Calculated properties

formula & symmetry & functional & remark & conduction-band effective mass [m₀] \\
\hline
PbZnS2 & Pmn21 & DFT (PBEsol) & - & 0.41 \\
cadmium mercury zinc sulfide Cd$_2$Hg$_2$ZnS$_5$ & I$\bar{4}$m2, no. 119 & vdW-DF-cx & - & 0.07 \\
LuAlTa2O8 & P2/m & DFT (PBEsol) & doubtful & 0.88 \\
Ag2SiS3 & C2/c & DFT (r2SCAN) & - & 0.22 \\
barium yttrium silver oxide Ba$_2$YAgO$_4$ & P4/mmm, no. 123 & vdW-DF3-opt1 & - & 1.30 \\
copper silver aluminum oxide CuAg$_2$Al$_3$O$_6$ & C2/m, no. 12 & DFT-LDA & - & 0.61 \\
K$_2$Cu$_2$SeS & C2/m, no. 12 & DFT (r2SCAN) & - & 0.16 \\
PoGa$_2$S$_4$ & I4/m, no. 87 & r²SCAN+D3(BJ) & - & 0.37 \\
strontium copper oxide SrCu$_2$O$_4$ & I4$_1$/a, no. 88 & r²SCAN+D3(BJ) & - & 6.16 \\
MgHg4SSe4 & R3m & hybrid DFT (HSE06) & - & 0.04 \\
CrIn$_2$SbO$_8$ & Cmmm, no. 65 & DFT (PBEsol) & - & 1.03 \\
sodium thallium iodide Na$_4$TlI$_5$ & Immm, no. 71 & DFT (PBEsol) & doubtful & 0.36 \\
Cd3Al2Se6 & R3 & DFT (r2SCAN) & - & 0.18 \\
mercury zinc sulfide HgZn$_2$S$_3$ & R3m, no. 160 & DFT (r2SCAN) & - & 0.14 \\
lithium copper gallium selenide LiCuGa$_2$Se$_4$ & I$\bar{4}$, no. 82 & DFT-LDA & - & 0.11 \\
indium selenide InSe$_3$ & P1, no. 1 & DFT-LDA & - & 0.24 \\